(001)-oriented BaTiO3/BaSnO3 perovskite superlattice, 3/1 superlattice, fully relaxed, space group Amm2 | HSE06 on r2SCAN+rVV10 geometries (remark: not checked against measurements) | calculated bandgap energy: 3.83 eV